Simulation summary

At the r²SCAN level, Cr substituting for Al in wurtzite AlN in P63mc (q = -1, 4 unpaired spins) shows a Cr displacement from the ideal lattice site of 0.01 Å.